First-principles data

Calculations on randomly placed interstitial O atoms in MoSi2 [I4/mmm] (5.8 per 100 lattice sites, atoms at rest, averaged over directions) with PBEsol + Kubo-Greenwood (remark: not checked against measurements; the extrapolation to zero broadening is over 20% unsure; the cells have too few levels near the Fermi level for a sure extrapolation; the true value may be far higher, owing to localization; the host has few or slow carriers, so it may be off severalfold) yield a residual resistivity of 431 μΩ cm and a residual resistivity per defect concentration of 74 μΩ cm per % of sites.
With r2SCAN + Kubo-Greenwood on PBEsol geometries, we obtain for anti-site disordering in hexagonal Ti₅Si₃ [P6₃/mcm] (long-range order parameter 0.76, where 1 is ordered and 0 random, atoms at rest, averaged over directions) (remark: not checked against measurements; the host has few or slow carriers, so it may be off severalfold) a residual resistivity of 203 μΩ cm.
With r2SCAN + Kubo-Greenwood on PBEsol geometries, we obtain for W₂N in amorphous form (melt-quenched, atoms at rest) (remark: this method missed its lab check on glasses; a learned potential made the glass) a residual resistivity of 189 μΩ cm.
Calculations on randomly placed Si atoms on Al sites in Al [Fm-3m] (2.9 per 100 lattice sites, atoms at rest, averaged over directions) with LDA + Kubo-Greenwood on PBEsol geometries (remark: not checked against measurements) yield a residual resistivity of 1.7 μΩ cm and a residual resistivity per defect concentration of 0.59 μΩ cm per % of sites.
With LDA + Kubo-Greenwood on PBEsol geometries, we obtain for palladium atoms randomly occupying silicon lattice sites in hexagonal Pd₂Si [P-62m] (3.2 per 100 lattice sites, or 10% of the Si sites, atoms at rest, averaged over directions) (remark: not checked against measurements; part may come from the host's own distortion; many defects may have changed form on relaxing) a residual resistivity of 73.3 μΩ cm and a residual resistivity per defect concentration of 23 μΩ cm per % of sites.
With r2SCAN + Kubo-Greenwood on PBEsol geometries, we obtain for random vacancies on the Al sublattice of trigonal Ni₂Al₃ [P-3m1] (3.0 per 100 lattice sites, or 5% of the Al sites, atoms at rest, averaged over directions) (remark: not checked against measurements; over 15% unsure, as the sampled cells differ) a residual resistivity of 40.7 μΩ cm and a residual resistivity per defect concentration of 14 μΩ cm per % of sites.
Calculations on anti-site disordering in tetragonal WSi₂ [I4/mmm] (long-range order parameter 0.50, where 1 is ordered and 0 random, atoms at rest, averaged over directions) with r2SCAN + Kubo-Greenwood on PBEsol geometries (remark: not checked against measurements; the host has few or slow carriers, so it may be off severalfold; spin-orbit coupling, which is left out, would probably raise it; the lattice partly rebuilt itself on relaxing; a cell changed shape, which a film might not allow) yield a residual resistivity of 260 μΩ cm.
Calculations on anti-site disordering in monoclinic CuAl [C2/m] (long-range order parameter 0.76, where 1 is ordered and 0 random, atoms at rest, averaged over directions) with PBEsol + Kubo-Greenwood (remark: not checked against measurements) yield a residual resistivity of 24.3 μΩ cm.